rev-vdW-DF2 gives CH2OH adsorbed on Al/Cu-terminated η2-CuAl(001) (axes b < c < a) a q_Bader(ads) of -0.88 e, a Δφ on adsorption at 1.23 nm² per adsorbate of -0.10 eV and an ω_max of the adsorbate (harmonic) of 3265 cm⁻¹.